WPt (R3̄m)
functional: r2SCAN
shear modulus: 54 GPa
Young's modulus (Y): 154 GPa

TbFeSi₂ (P2₁/m), (0 0 1) slab
functional: r2SCAN
workfunction: 4.5 eV